DFT results

ωB97X-D3(BJ) gives gaseous OsCp (name: (cyclopentadienyl)osmium) (remark: a structure keeps a stray imaginary mode) a Os-C distance (center to ligand) of 2.120 Å.